Simulation summary

| formula | space group | system | method | calculated widest gap near the Fermi level [eV] | calculated gap between filled and empty levels [eV] | net spin moment of the cell [μB] | largest spin moment on one atom [μB] |
|---|---|---|---|---|---|---|---|
| AlNbO$_{4}$ | Pbcn, #60 | substitutional N on the O site (next to 1 Al and 2 Nb), 1 out of 32 | HSE06 | 2.662 | 2.662 | 1 | 0.569 |